DFT results

Crystal, Case, Method, Result
α-Si3N4, "substitutional vanadium impurity at the Si site, 6c Wyckoff site, 4 N neighbors, mean distance 1.74 Å", r2SCAN, V–N nearest-neighbour bond length for charge 0 1.85 Å; displacement of V from the lattice site in charge state 0 0.11 Å; V–N nearest-neighbour bond length for charge -1 1.90 Å; displacement of V from the lattice site in charge state -1 0.21 Å; V–N nearest-neighbour bond length for charge -2 1.97 Å; displacement of V from the lattice site in charge state -2 0.25 Å
wurtzite GaN, substitutional vanadium impurity at the Ga site, DD-RSH-CAM, V–N nearest-neighbour bond length for charge +2 1.79 Å; displacement of V from the lattice site in charge state +2 0.02 Å; V–N nearest-neighbour bond length for charge +1 1.87 Å; displacement of V from the lattice site in charge state +1 0.03 Å; V–N nearest-neighbour bond length for charge 0 1.96 Å; displacement of V from the lattice site in charge state 0 0.03 Å